Computed values

When Sn-119 Moessbauer spectrometry of Sc₂Ni₉Sn (P4/mmm) is calculated with r2SCAN, the Sn IS vs. CaSnO₃ or SnO₂ is 1.41 mm/s, the quadrupole splitting ΔE_Q of Sn is -0.04 mm/s, the electric field gradient (EFG) V_zz at tin nuclei is 0.45 ×10²¹ V/m² and the EFG asymmetry parameter η at the Sn site is 0.00. We ran r2SCAN on LaAgAu₄Ga₂ (R3̄m) and found that its 5d-projected electron count per La site in the occupied bands is 2.0, its band center ε_5d − E_F of occupied La states is -2.65 eV, its 4f-projected electron count per La site in the occupied bands is 0.2, its band center ε_4f − E_F of occupied La states is -2.13 eV, its 4d-projected electron count per Ag site in the occupied bands is 9.8 and its band center ε_4d − E_F of occupied Ag states is -4.70 eV. We ran r2SCAN on LaMnInS₃ (Pnma) and found that its energy separation to the next valence band of the same spin is 0.00 eV. We ran r2SCAN on LaAu3Ga4 (P4/mmm) and found that its absolute value of eQV_zz/h at the gallium nucleus is 10.8 MHz and its highest nuclear quadrupole resonance frequency of gallium is 5.40 MHz. We ran r2SCAN+rVV10 on Ba₄N₂ClF (R3̄m) and found that its E_f is -1.84 eV/atom. When NaSrZn₂F₈ (I4̄) is calculated with r2SCAN, the avg. Bader vol. (Na) is 8.2 Å^3, the avg. Bader vol. (Sr) is 15.7 Å^3, the avg. Bader vol. (Zn) is 9.5 Å^3 and the avg. Bader vol. (F) is 15.0 Å^3. When Cu₂Sn₂Cl₇ (C2/m) is calculated with r2SCAN+rVV10, the energy separation to the next valence band of the same spin is 0.10 eV. We ran r2SCAN+U on CsNiO₂ (C2/c) and found that its calculated smallest direct band-gap energy E_g,dir is 2.05 eV. When dipotassium hexafluororhenate (K₂ReF₆) (P3̄m1) is calculated with r2SCAN, the modulus of the Re atomic spin moment with SO coupling is 1.44 Bohr magnetons. We ran r2SCAN+rVV10 on La₆Pt₂AsSe₃ (C2/m) and found that its nearest-neighbour bond length d(La–Pt) is 2.95 Å, its nearest-neighbour bond length d(La–As) is 3.03 Å and its nearest-neighbour bond length d(La–Se) is 3.06 Å. When Sc3PtZn3Si2 (P-62m) is calculated with r2SCAN, the perceptual lightness L* is 75, the CIELAB a* is 4, the colour coordinate b* is -1 and the metric chroma C*_ab is 4. We ran r2SCAN+U on FrMn2P6O18 (C2/m) and found that its DOS at E_F with SOC is 0.10 per eV per atom. When Mg₂UTeO₈ (Cmmm) is calculated with r2SCAN shifted to the HSE06 gap, the direct absorption edge (α = 1 μm⁻¹) is 3.49 eV, the calculated onset energy in excess of the band gap E_g is 0.22 eV, the direct absorption edge (α = 10 μm⁻¹) is 4.00 eV, the optical absorption coefficient for vertical transitions at a wavelength of 589 nm is 0.00 per μm and the ideal solar cell efficiency η (thickness L = 0.5 μm, direct absorption) is 1.1 %. When the 121Sb Mössbauer spectrum of Ta3Sb (P4/mmm) is calculated with r2SCAN, the Sb isomer shift relative to InSb is 2.79 mm/s, the Sb quadrupole interaction eQV_zz is -2.02 mm/s, the electric field gradient (EFG) V_zz at antimony nuclei is 4.62 ×10²¹ V/m² and the EFG asymmetry parameter η at the Sb site is 0.00. When HfMnRh2 (P4/mmm) is calculated with r2SCAN, the volume magnetization μ_0M is 0.89 T and the spin polarization at E_F is -55 %. When LaAlGe₂ (Cmcm) is calculated with r2SCAN, the DOS at the Fermi level is 0.36 per eV per atom. When Sr2MgCu3As4 (P-4m2) is calculated with r2SCAN, the ρλ product along the least favorable axis is 654 ×10⁻¹⁶ Ω m². We ran r2SCAN+rVV10 on La₂CuSe (Cmcm) and found that its 5d-projected electron count per La site in the occupied bands is 2.2, its band center ε_5d − E_F of occupied La states is -2.26 eV, its 4f-projected electron count per La site in the occupied bands is 0.2, its band center ε_4f − E_F of occupied La states is -2.09 eV, its 3d-projected electron count per Cu site in the occupied bands is 9.7 and its band center ε_3d − E_F of occupied Cu states is -3.17 eV. When Li₃Nb₂VO₆ (C2/m) is calculated with r2SCAN+U, the E_f is -2.52 eV/atom. When Sc₂HfVO₆ (R3) is calculated with r2SCAN+U, the distance to the convex hull is 47 meV/atom, the mass per unit volume is 5.86 g cm⁻³ and the DFT+SOC formation energy is -3.520 eV/atom. We ran r2SCAN on Y₂ScInS₆ (R3) and found that its electron effective mass is 0.97 m0. We ran r2SCAN on Zr₂CoIr₂CuAl₂ (P4̄m2) and found that its electric field gradient (EFG) V_zz at zirconium nuclei is -0.96 ×10²¹ V/m², its EFG asymmetry parameter η at the Zr site is 0.93, its absolute value of eQV_zz/h at the zirconium nucleus is 4.07 MHz, its highest nuclear quadrupole resonance frequency of zirconium is 1.09 MHz, its electric field gradient (EFG) V_zz at cobalt nuclei is 0.16 ×10²¹ V/m² and its EFG asymmetry parameter η at the Co site is 0.00. When RbCuC₂ (P4₂/mmc) is calculated with r2SCAN, the distance to the convex hull is 264 meV/atom, the cohesive energy is 4.74 eV/atom and the mass per unit volume is 2.88 g cm⁻³. When V6PtSn (Pm-3) is calculated with r2SCAN, the bulk modulus B_0 is 154 GPa. We ran r2SCAN+U+rVV10 on FeF3·9H2O (R3) and found that its E_f is -1.28 eV/atom. We ran r2SCAN+U on Li₄CrAsO₆ (C2) and found that its 2p-projected electron count per O site in the occupied bands is 5.1 and its VBM-referenced center of mass of the occupied O 2p partial DOS is -3.24 eV. When Ag₃Ga₅ (Pmm2) is calculated with r2SCAN, the DOS at the Fermi level is 0.31 per eV per atom. When K4Ti4OBr12 (C2/m) is calculated with r2SCAN+U+rVV10, the E_f is -1.80 eV/atom. We ran r2SCAN+rVV10 on NaTl₂InCl₆ (I4/m) and found that its electron effective mass is 0.78 m0. When NdRh₂B₂C (I4/mmm) is calculated with r2SCAN, the bulk modulus B_0 is 207 GPa. We ran r2SCAN+rVV10 on germanous chloride (GeCl₂) (C2/c) and found that its electron m* (∥ a) is 0.49 m0, its electron effective mass along the b axis is 0.73 m0 and its out-of-plane (⊥ ab) electron effective mass m* is 0.93 m0. When NbFe₈Al₃ (P3m1) is calculated with r2SCAN, the site-projected magnetic moment of Nb is -0.80 Bohr magnetons.